Computed values

Crystal, Space group, Method, Remark, Direct absorption onset at α = 1 μm⁻¹ [eV], Computed blueshift of the absorption onset from the bandgap [eV], Direct absorption onset at α = 10 μm⁻¹ [eV], α at 589 nm (direct transitions only) [per μm], Ideal solar cell efficiency for a 0.5 μm thick absorber with direct absorption only [%]
monoclinic potassium thallium barium fluoride (KTlBa2F8), P2/m, r2SCAN shifted to the HSE06 gap, -, 5.23, 0.49, 6.18, 0.00, 0.0
Mo2O3, R-3c, r2SCAN+U shifted to the HSE06 gap, -, 2.88, 0.08, 3.10, 0.00, 5.8
monoclinic Nd(NO3)(SO4)·3H2O, P21/m, r2SCAN+rVV10 shifted to the HSE06 gap, 4f levels left out, 5.62, 0.34, 6.47, 0.00, 0.0
tetragonal BaGdCuO2(BO3), P4bm, r2SCAN shifted to the HSE06 gap, -, 3.74, 0.84, 3.74, 0.00, 0.3
K2Pa(PO4)2, P-3, r2SCAN shifted to the HSE06 gap, -, 5.08, 1.73, 5.32, 0.00, 0.2
monoclinic Cs6H2Br3F, C2/m, r2SCAN+rVV10 shifted to the HSE06 gap, -, 4.38, 0.13, 4.76, 0.00, 0.0
K2ReCl5F, I4mm, r2SCAN+rVV10 shifted to the HSE06 gap, -, 3.38, 0.50, 3.41, 0.00, 1.3
Nd(S2O7)(HSO4), P21/c, r2SCAN shifted to the HSE06 gap, 4f levels left out, 7.59, 0.11, 7.84, 0.00, 0.0
orthorhombic calcium silver fluoride (CaAg2F4), Cmmm, r2SCAN shifted to the HSE06 gap, -, 4.27, 1.39, 4.94, 0.00, 0.1
orthorhombic Pb6CdTeO10, C2221, r2SCAN shifted to the HSE06 gap, -, 3.36, 0.30, 3.85, 0.00, 1.7
monoclinic Na2BaCuV2O8, C2/c, r2SCAN shifted to the HSE06 gap, -, 3.92, 0.00, 4.69, 0.00, 0.1
rhombohedral aluminum sulfide (Al2S3), R-3c, r2SCAN shifted to the HSE06 gap, -, 4.12, 0.75, 4.60, 0.00, 0.0